Computed values

CoPtCu4 in P-3m1, No. 164 / PBEsol / elastic constant C13 116.9 GPa / elastic constant C33 315.5 GPa / elastic constant C44 59.57 GPa / maximum site-projected spin moment 1.595 Bohr magnetons / Poisson's ratio from the Hill-averaged bulk and shear moduli 0.323 / longitudinal wave speed c_L in a polycrystal 5.080 km/s